compound	case	functional	remark	monolayer formation energy per molecule from the uncoated substrate and the vapor (negative values favorable) [eV]	reaction energy per unit area relative to the uncoated surface and gas-phase molecules (negative = favorable) [eV/nm²]
clean rutile SnO2 (110) surface	ordered monolayer of the sulfonic acid C10H5F17O3S (R-SO3H → RSO3* + H*, R = 1H,1H,2H,2H-perfluorodecyl, H* on a surface anion), 2.33 molecules per nm², 1 per cell	rev-vdW-DF2	not checked against measurements; sensitive to the slab's thickness	-3.63	-8.5